{"compound": "Ru₃Cu₄Al₃", "space_group": "Pm, No. 6", "method": "PET-OMAD-S (machine-learned potential)", "average volume per atom [A^3/atom]": 13}
{"compound": "Pb₅SSe₂Te₂", "space_group": "Imm2, No. 44", "method": "PET-MAD-S 1.6 (machine-learned potential)", "average volume per atom [A^3/atom]": 31}